Simulation summary

Formula & Case & Functional & Remark & Oxygen-17 quadrupolar coupling C_Q [MHz] & Electric-field-gradient (EFG) asymmetry η \\
\hline
InGaZnO$_{4}$ in a low-density amorphous state at 5.53 g/cm³ & O atom (bonded to 3 In and 1 Zn; 3.20 Å from the defect) at an O vacancy holding two H (charge 0; as two H on metals; the missing O was bonded to 1 In, 1 Ga and 1 Zn; nearest metals Zn at 2.6 Å, In at 2.6 Å, Ga at 2.7 Å, Zn at 2.9 Å and Zn at 3.2 Å) & r2SCAN meta-GGA & such values missed their lab check; a learned potential made the glass & -2.06 & 0.84 \\